Calculated properties

With harmonic transition-state theory on r2SCAN+rVV10//rev-vdW-DF2, we obtain for the reaction HCHO* → HCO* + H* on Mo(110) precovered with 2.3 (Cp) per nm² (1.75 nm² cell) (remark: the same calculation in rev-vdW-DF2 missed its lab check on clean surfaces' barriers; any barrier to entering the layer is left out) a log10(reaction probability per collision from the gas) at 300 °C, site blocking by the layer ignored of 0.0.
With harmonic transition-state theory on rev-vdW-DF2, we obtain for the reaction O2* → 2 O* on Rh(211) precovered with 1.7 (EtCp) per nm² (1.78 nm² cell) (remark: this method missed its lab check on clean surfaces' barriers; any barrier to entering the layer is left out) a log10(reaction probability per collision from the gas) at 300 °C, site blocking by the layer ignored of 0.0.
With harmonic transition-state theory on r2SCAN+rVV10//rev-vdW-DF2, we obtain for the dissociation of adsorbed H2O2 into 2 adsorbed OH on Ir(111) at a Cp precoverage of 1.9 nm⁻² (in-plane cell area 1.61 nm²) (remark: the same calculation in rev-vdW-DF2 missed its lab check on clean surfaces' barriers; the layer has a lower arrangement that the search missed; any barrier to entering the layer is left out) a log10(reaction probability per collision from the gas) at 300 °C, site blocking by the layer ignored of 0.0.
Calculations on the reaction Ru(C2H5)Cp(CO)2* → Ru(C2H5)(CO)2* + (Cp)* on Ru(10-15) precovered with 11.8 H per nm² (1.69 nm² cell) with harmonic transition-state theory on RPBE//rev-vdW-DF2 (remark: the barrier may be too high, as the path starts above the reactants' lowest state; DFT didn't follow the whole path; may be too fast, as any rise to the separated fragments isn't counted) yield a log10(reaction probability per collision from the gas) at 300 °C, site blocking by the layer ignored of -23.1.
With harmonic transition-state theory on optB88-vdW//rev-vdW-DF2, we obtain for the reaction Si3H8* → SiH3SiH2SiH2* + H* on Si-terminated TaSi2(10-12) precovered with 15.7 F per nm² (1.53 nm² cell) (remark: the same calculation in rev-vdW-DF2 missed its lab check on clean surfaces' barriers; the layer has a lower arrangement that the search missed; the surface itself rearranges; counts from the reactant's rearranged layer; the search may have missed a lower arrangement of the layer; may include a further rebuilding of the surface) a log10(reaction probability per collision from the gas) at 300 °C, site blocking by the layer ignored of -6.4.
Calculations on the reaction SiH3Cl* → SiH2Cl* + H* on Si-terminated IrSi(011) (axes b < a < c) precovered with 5.1 F per nm² (1.57 nm² cell) with harmonic transition-state theory on rev-vdW-DF2 (remark: this method missed its lab check on clean surfaces' barriers; any barrier to entering the layer is left out) yield a log10(reaction probability per collision from the gas) at 300 °C, site blocking by the layer ignored of -0.2.
Calculations on the reaction SiH2I2* → SiHI2* + H* on Si-terminated Mo3Si(110) precovered with 7.4 Br per nm² (1.35 nm² cell) with harmonic transition-state theory on r2SCAN+rVV10//rev-vdW-DF2 (remark: the same calculation in rev-vdW-DF2 missed its lab check on clean surfaces' barriers; the layer rearranges into a higher form than its reference, and a lower one may exist; any barrier to entering the layer is left out; only an estimate, as no saddle converged) yield a log10(reaction probability per collision from the gas) at 300 °C, site blocking by the layer ignored of -8.7.
Calculations on the dissociation step Al(CH3)2Cl(ad) → Al(CH3)Cl(ad) + CH3(ad) on Al/Ni-terminated NiAl(110) precovered with 22.4 × 10¹⁴ Ni atoms/cm² (in-plane cell area 0.94 nm²) with harmonic transition-state theory on rev-vdW-DF2 (remark: this method missed its lab check on clean surfaces' barriers; the surface itself rearranges; may be too fast, as any rise to the separated fragments isn't counted) yield a log10 of the reaction probability per gas-surface collision at 300 °C of 0.0.
With harmonic transition-state theory on optB88-vdW//rev-vdW-DF2, we obtain for the dissociation of SiH3CH3* into SiH2CH3* and H* on the Si-terminated C54 TiSi2(111) surface precovered with 15.4 F atoms/nm² (in-plane cell area 1.36 nm²) (remark: the same calculation in rev-vdW-DF2 missed its lab check on clean surfaces' barriers; the layer has a lower arrangement that the search missed; the surface itself rearranges; counts from the reactant's rearranged layer; the top may be too high, as its layer is in a higher form than the reactant's; may include a further rebuilding of the surface) a log10(reaction probability per collision from the gas) at 300 °C, site blocking by the layer ignored of -19.2.
Calculations on MoI4* dissociation into MoI3* and I* on the Si-terminated (112) surface of tetragonal MoSi2 with 8.1 preadsorbed Cl atoms per nm² (in-plane cell area 1.24 nm²) with harmonic transition-state theory on RPBE//rev-vdW-DF2 (remark: the layer has a lower arrangement that the search missed; the surface itself rearranges; the layer rearranges into a higher form than its reference, and a lower one may exist; may include a further rebuilding of the surface; no saddle, and the path may rise further; may be too fast, as any rise to the separated fragments isn't counted) yield a log10(reaction probability per collision from the gas) at 300 °C, site blocking by the layer ignored of -36.2.